compound & system & theory & Hirshfeld charge on the Si at the reaction site in the product [e] \\
\hline
gas-phase reaction CH3CH2SH + cyclo[NHSiH2NHSiH2] → CH3CH2SSiH2NHSiH2NH2 & second reactant: a molecular model of a silazane ring of two Si; surface modeled: silicon nitride & ωB97X-D3(BJ) & 0.33 \\
gas-phase reaction H2O + cyclo[CH2SiH2CH2SiH2] → CH3SiH2CH2SiH2OH & second reactant: a molecular model of a carbosilane ring of two Si; surface modeled: a low-k organosilicate & ωB97X-D3(BJ) & 0.39 \\
homogeneous gas reaction SiH$_2$Cl$_2$ + SiCl$_2$ → SiHCl$_2$SiHCl$_2$ (bond insertion) & - & ωB97X-D3(BJ) & 0.26 \\
gas-phase reaction H2O + cyclo[NHSiH2NHSiH2] → NH2SiH2NHSiH2OH & second reactant: a molecular model of a silazane ring of two Si; surface modeled: silicon nitride & ωB97X-D3(BJ) & 0.44 \\
gas-phase reaction CH3C(O)OH + cyclo[NHSiH2NHSiH2] → CH3C(O)OSiH2NHSiH2NH2 & second reactant: a molecular model of a silazane ring of two Si; surface modeled: silicon nitride & ωB97X-D3(BJ) & 0.44 \\
the gas-phase reaction CH3CH2OH + Si(O)(OSiH3)2 → Si(OH)(OSiH3)2(OCH2CH3) & second reactant: a molecular model of a silanone, which is an Si=O; surface modeled: silica & ωB97X-D3(BJ) & 0.59 \\